Ti₂SeBr₄ (C2/m) by r²SCAN+U+rVV10 → density ρ 4.35 g/cm³, energy above the lowest-energy combination of other phases 95 meV/atom
Rb₄OIBr (I4mm) by r²SCAN+rVV10 → mean atomic volume 37.1 Å^3/atom
SbSCl (Pm) by r²SCAN+D4 → net magnetization 0.00 μ_B/atom
Na₂Se₂ (P6₃/mmc) by diffusion Monte Carlo on cohesion (with LDA's fixed nodes) → DMC atomization energy per atom 2.86 eV per atom
Lu₂Ru₃Cd (P6₃/mmc) by r2SCAN → density ρ 11.60 g/cm³, energy above the lowest-energy combination of other phases 121 meV/atom, cohesion energy 5.02 eV per atom, density of states at the Fermi level 0.62 per eV per atom
RbPb₂Cl₅ (I4/mcm) by r²SCAN+rVV10 → mean atomic volume 27.8 Å^3/atom
MgBe3C2 (P4/nmm) by r²SCAN+rVV10 → mean atomic volume 7.8 Å^3/atom
Gd2TlN (P63/mmc) by r2SCAN → largest site-resolved magnetic moment 7.08 Bohr magnetons, μ_0M_s 0.00 T, absolute DOS spin polarization at E_F 0.0 %, magnetic energy difference ΔE = E_other − E_FM (lowest-energy other order) -30 meV per magnetic atom